{"compound": "amorphous oxide of Ga and Zn in the atomic ratio 5:1", "system": "Ga atom (with a share of the trapped electrons; neighbours O at 1.91, 1.96 and 1.99 Å; nearest metal Ga at 2.80 Å; 1.75 Å from the defect) at an O vacancy (charge 0; the missing O was bonded to 2 Ga and 2 Zn; nearest metals Ga at 1.5 Å, Ga at 1.7 Å, Zn at 2.5 Å, Zn at 2.6 Å and Ga at 3.3 Å)", "method": "r²SCAN", "remark": "a learned potential made the glass", "ns(defect) − ns(no defect) within the same atom's sphere": 0.12}
{"compound": "second transition state in the aqueous cleavage of the Si-O bond of Si(OH)3-OAl(OH)2(H2O) (a cluster model of a silicate of Al) by HF2⁻", "system": "3 further explicit waters, etchant at 1 mol/L, associative path; at this point: 3 H transfers", "method": "B3LYP-D4/C-PCM", "Si–O distance to the leaving group [Å]": 1.730, "imaginary frequency (absolute value) [1/cm]": 435}
{"compound": "amorphous In-Ga-Zn-O (In:Ga:Zn = 1:3:2)", "system": "O atom (bonded to 1 Ga and 2 Zn at 1.79 to 2.01 Å), quenched structure 1, no defects", "method": "LAK on r²SCAN geometries", "remark": "such values missed their lab check; a learned potential made the glass", "¹⁷O QCC (C_Q) [MHz]": 3.20}
{"compound": "SiHF2–NiSi(010) adsorption system (nickel/silicon surface termination, Miller indices in the b < a < c setting)", "method": "r²SCAN+rVV10//rev-vdW-DF2", "remark": "the same calculation in rev-vdW-DF2 missed its lab check", "formation energy (gas-phase references: HF, SiH4, H2) [eV]": -3.64}
{"compound": "β-Ga2O3", "system": "platinum atom occupying a gallium lattice site, 6-fold O-coordinated Ga site, mean distance 2.00 Å, total magnetic moment 1 μB for q = 0 and 0 μB for q = -1", "method": "HISS", "remark": "this method missed its lab check", "charge-state transition level (0/-) referenced to the VBM [eV]": 4.73, "charge-state transition level (0/-) under the CBM [eV]": 0.66}
{"compound": "Si-alloyed polar Pca2₁ ZrO2 with Si on 6.25% of cation sites", "system": "(001) layer strained biaxially by -3%, random alloy modelled by a single Zr30Si2O64 SQS, no domain walls, long axis as 1 and polarization direction as 3, fluorite taken as the nonpolar reference", "method": "r²SCAN", "remark": "not checked against measurements; functionals disagree widely", "piezoelectric coefficient e33 [C/m²]": 0.32}
{"compound": "low-density amorphous InGaZnO4 (4.75 g/cm³)", "system": "O atom (neighbours Ga at 1.82 Å (which has 4 O), In at 2.10 Å (5 O), In at 2.13 Å (6 O)), pristine structure from quench run 2, 1 eV line broadening, absolute energy scale set by the measured peak of ZnO", "method": "LAK with a full core hole on r²SCAN geometries", "remark": "not checked against measurements; a learned potential made the glass", "cross section at the 1st of 3 maxima in the O K-edge NEXAFS spectrum [Mb]": 0.85, "absolute height of the 2nd of 3 peaks in the oxygen K-edge absorption spectrum [Mb]": 0.85, "absolute height of the 3rd of 3 oxygen K-edge absorption peaks [Mb]": 0.44}
{"compound": "hydroxylated hexagonal La2O3(0001), with 10.0 OH per nm²", "system": "reaction O-H* + HfCl4 → O-HfCl3* + HCl, 1.20 nm² cell, gas at 10 Pa", "method": "transition-state theory on optB88-vdW//r²SCAN+rVV10", "remark": "r2SCAN+rVV10 missed its lab check on sticking probabilities; a higher saddle may lie on the way; includes a rearrangement of the surface; other bonds change too; the saddle may be that of another motion; the slab has a lower form; the surface has many forms, and lower ones may exist; with estimated vibrations", "log10(net TOF / s⁻¹) at 150 °C, without competing reactions": -2.0, "log10(net TOF / s⁻¹) at 250 °C, without competing reactions": 0.8, "log10(net TOF / s⁻¹) at 350 °C, without competing reactions": 2.7, "log10(net TOF / s⁻¹) at 450 °C, without competing reactions": 3.8}
{"compound": "gaseous ZrCl3(OMe)⁺", "system": "doublet, cation of: trichloro(methoxo)zirconium", "method": "ωB97X-D3(BJ)", "Zr–Cl interatomic distance (central atom to ligand) [Å]": 2.275, "d(Zr–O) [Å]": 2.155, "θ_min(Cl–Zr–Cl) [°]": 113, "largest Cl–Zr–Cl bond angle [°]": 115, "θ_min(Cl–Zr–O) [°]": 104, "maximum Cl–Zr–O valence angle [°]": 107}
{"compound": "chlorine diffusion in the Cu lattice", "method": "GGA-PBEsol", "remark": "the same calculation in r2SCAN missed its lab check", "migration barrier of the Cl_Cu–V_Cu complex [eV]": 1.12}
{"compound": "WSi2", "space_group": "I4/mmm", "system": "C11b structure, in shear on (011) along [100], other stresses relaxed", "method": "r²SCAN", "separation of the tungsten–silicon neighbours most extended by the load when sheared to 0% strain [Å]": 2.610, "separation of the tungsten–silicon neighbours most extended by the load when sheared to 1.4% strain [Å]": 2.627, "separation of the tungsten–silicon neighbours most extended by the load when sheared to 3.5% strain [Å]": 2.655, "separation of the tungsten–silicon neighbours most extended by the load when sheared to 7% strain [Å]": 2.706, "separation of the tungsten–silicon neighbours most extended by the load when sheared to 10.5% strain [Å]": 2.765, "separation of the tungsten–silicon neighbours most extended by the load when sheared to 14% strain [Å]": 2.846}
{"compound": "α-cristobalite SiO2(101) with 4.9 single silanols per nm²", "system": "band of the symmetric N-C stretch of CH3 bonded to N (mixed with the rock of CH3 bonded to N; 2 modes per cell) at the reacting site before the step O-Hf(C5H5)(NMe2)2* → O-HfH(C5H5)(NMe2)* + MeN=CH2 (earlier: HfCp(NMe2)3 binds at O-H and loses NMe2 as HNMe2), 1.6 nm² cell", "method": "rev-vdW-DF2", "remark": "not checked against measurements", "out-of-plane IR intensity per cell [km/mol]": 21}
{"compound": "O-vacancy center near the interface of a nitrided SiO2 gate dielectric on polar-oriented 4H-SiC", "system": "in amorphous SiO2, 4.3 Å from interface 2 (nitrided SiO2 on C-face 4H-SiC(000-1)), site bonded to 2 Si", "method": "r²SCAN", "remark": "one site in one model; a metastable level in HSE06; not converged with the cell's size; the same calculation in HSE06 missed its lab check", "thermodynamic transition level ε(+2/+1) relative to the 4H-SiC valence band maximum [eV]": 0.46}
{"compound": "decomposition of surface-bound H2O to surface-bound OH and hydrogen adatom on Ir(111)", "method": "r²SCAN+rVV10//rev-vdW-DF2", "remark": "not checked against measurements", "surface reaction energy ΔE, each adsorbate in its own cell [eV]": 0.18}
{"compound": "polar o-phase of Hf0.5Zr0.5O2 (Pca2_1) with Ge substituting 3.12% of the cations and 1.56% of the O sites left vacant without charge compensation", "system": "no applied stress, one quasirandom Zr16Hf15GeO63 supercell, single-domain homogeneous reversal by way of the T phase (P4_2/nmc)", "method": "r²SCAN+rVV10", "remark": "this method missed its lab check; real films switch at far lower fields", "intrinsic coercive field for forward switching, from the steepest slope of the energy path [MV/cm]": 14.5, "ideal coercive field from the steepest point of the switching energy profile, backward [MV/cm]": 6.1}
{"compound": "electron-induced ion-pair dissociation of gaseous SnF4(C2H4) into C2H4⁺ and SnF4⁻", "method": "ωB97M-V//ωB97X-D3(BJ)", "remark": "not checked against measurements", "0 K thermochemical limit for the reaction [eV]": 8.12}